{"formula": "La3Pd3Ge", "sg": "Imm2", "case": "(010) surface plane, thickness t = 8.6 Å", "xc": "DFT-HSE06", "N(E) within ~0.2 eV of EF [states/eV per atom]": 0.569}
{"formula": "CoCu2Al4", "sg": "Cm", "case": "(010) surface plane, thickness t = 6.9 Å", "xc": "EAM (force field)", "surface energy γ [J m-2]": 1.4}
{"formula": "CaMgZn2Al", "sg": "I-4m2", "xc": "DFT-PBEsol", "N(E) within ~0.2 eV of EF [states/eV per atom]": 0.513}
{"formula": "Co7P4", "sg": "P-6m2", "xc": "DFT-PBEsol", "N(E) within ~0.4 eV of EF [states/eV per atom]": 1.008, "spin polarization near the Fermi level [%]": -25.10, "highest spin magnetic moment among all atomic sites [μB]": 0.844}